First-principles data

orthorhombic Y2Ga2Al (Immm) was studied in r2SCAN, where its site moments (Y) equals 0.10 μB. orthorhombic BaEuAl4O8 (Imm2) was studied in r2SCAN, where its site moments (Eu) equals 6.77 μB. cubic Ba2BiZnO6 (Fm-3m) was studied in r2SCAN, where its site moments (Zn) equals 0.09 μB and its site moments (O) equals 0.15 μB. orthorhombic La3AgSi2 (Pnma) was studied in r2SCAN, where its site moments (Ag) equals 0.03 μB. Within r2SCAN, rhombohedral SrNbF6 (R-3m) is found to have a site moments (Nb) of 0.49 μB. Within r2SCAN+U, monoclinic Rb2Ba2NpO6 (C2/m) is found to have a site moments (Np) of 1.07 μB. Within r2SCAN+U, trigonal YCrMoO6 (P-31c) is found to have a site moments (Cr) of 2.40 μB and a site moments (Mo) of 0.07 μB. Within r2SCAN, tetragonal Ti5NbSn2 (I4/mmm) is found to have a site moments (Nb) of -0.13 μB. trigonal PbPaWO6 (P-31c) was studied in r2SCAN, where its site moments (Pa) equals 0.17 μB and its site moments (W) equals 0.36 μB. Within r2SCAN, Rb2NpO3 (Cmc21) is found to have a site moments (Np) of 2.30 μB. Within r2SCAN, triclinic Ba4Al3TiO4(PO4)4F4 (P-1) is found to have a site moments (Ti) of -0.07 μB. orthorhombic Sc5Sn (Cmmm) was studied in r2SCAN, where its site moments (Sn) equals -0.06 μB.